Q: What does PBEsol give for the point defect Al_Zn in sanmartinite (zinc tungstate) (sublattice concentration 1/4)?
A: The cell parameter a is 4.604 angstrom, the unit-cell parameter b is 5.650 angstrom, the unit-cell edge length c is 4.932 angstrom, the average distance from the impurity site to the 6 nearest atoms is 1.947 angstrom and the ΔV_atom/V_atom is -2.490 %.

Q: What does PBE give for Ga substituting for Si in NbSiC2 (P63mc) (25% Ga)?
A: The cell parameter a is 3.279 angstrom.

Q: What does r2SCAN give for tetragonal Ba₂ZrPbO₆ (I4/m)?
A: The cell parameter a is 5.984 angstrom and the unit-cell edge length c is 8.523 angstrom.

Task: estimate the PBEsol result for W substituting for Ta in TaNbC2 (P-6m2) (1 in 8).
Answer: cell parameter a 3.670 angstrom, unit-cell edge length c 4.384 angstrom, average distance from the impurity site to the 5 nearest atoms 2.116 angstrom and ΔV_atom/V_atom -0.547 %

Q: What does r2SCAN give for the point defect As_Te in rhombohedral ordered PbS₀.₅Te₀.₅ (R-3m) (25% As-doped)?
A: The cell parameter a is 4.373 angstrom, the unit-cell edge length c is 21.36 angstrom, the average distance from the impurity site to the 6 nearest atoms is 3.067 angstrom and the ΔV_atom/V_atom is -3.456 %.

Q: What does PBEsol give for PdNiGeSi (P21/m)?
A: The cell parameter a is 5.463 angstrom, the unit-cell parameter b is 3.445 angstrom, the unit-cell edge length c is 5.910 angstrom, the theoretical density is 7.937 g/cc, the mean nearest-neighbour (NN) spacing is 2.341 angstrom and the angle between the a and c axes of the conventional cell is 90.33 deg.

Q: What does PBE give for the point defect B_Si in monoclinic Ge₂Si (P2₁/m) (sublattice concentration 1/8)?
A: The cell parameter a is 3.926 angstrom, the unit-cell parameter b is 6.520 angstrom, the unit-cell edge length c is 10.40 angstrom, the average distance from the impurity site to the 4 nearest atoms is 2.142 angstrom and the ΔV_atom/V_atom is -3.693 %.

Q: What does r2SCAN give for cubic zirconium nitride?
A: The cell parameter a is 4.588 angstrom, the theoretical density is 7.238 g/cc, the mean nearest-neighbour (NN) spacing is 2.294 angstrom and the mean Zr–neighbor distance (6 nearest neighbors) is 2.294 angstrom.
When ZrN (Fm-3m) is measured, a = 4.578 Å (fcc) and the density is 7.32 g/cm³ (theoretical density).